Calculated properties

With r2SCAN+rVV10, we obtain for ScPtGe2As5 (C2/m) an E$_{form}$ of -0.51 eV per atom.

With DFT (r2SCAN), we obtain for orthorhombic Li$_2$Mn$_2$GeO$_5$ (1 1 0) (Cmc2$_1$) a specific surface energy of 0.85 J/m².

With DFT (r2SCAN), we obtain for monoclinic Th$_5$Co$_2$Pd$_{13}$ (1 1 $\bar{1}$) (C2/m) (NSP calculation) a specific surface energy of 1.52 J/m².

Calculations on Co2HfO6 (P-31m) with DFT (r2SCAN) yield a density of 7.35 g cm⁻³, a decomposition energy (negative if stable) of 86 meV atom⁻¹, an E$_{coh}$ per atom of 5.58 eV per atom and a density of states at the Fermi level of 0.26 per eV per atom.

Calculations on tetragonal NaPdZn (P4/mmm) with DFT (r2SCAN) yield a cell volume per atom of 21.2 Å^3/atom.

With r2SCAN+U, we obtain for orthorhombic MnVO$_3$ (Pnma) a modulus of elasticity in shear of 41 GPa and a modulus of elasticity in tension of 109 GPa.

With DFT (r2SCAN), we obtain for SrTiNb2N5 (Immm) an E$_{form}$ of -1.36 eV per atom.

Calculations on Fe2TeSe3 (Pm) with r2SCAN+rVV10 yield a magnetic moment per atom of 0.00 Bohr magnetons per atom.

Calculations on cubic LiMn$_7$Se$_8$ (Fm$\bar{3}$m) with DFT (r2SCAN) yield a computed band-gap energy of 0.00 eV.

Calculations on K8Ag2MoS8 (Cc) with DFT (r2SCAN) yield a cell volume per atom of 33.3 Å^3/atom.

With DFT (r2SCAN), we obtain for tetragonal Cs$_2$O (P4$_2$/mnm) an E$_{form}$ of -1.03 eV per atom. As measured, Cs2O (R-3m) has a formation enthalpy of -82.1 kcal/mol (298 K).

With DFT (r2SCAN), we obtain for rhombohedral ScTi$_3$Mn$_8$ (R3m) a compression modulus of 37 GPa.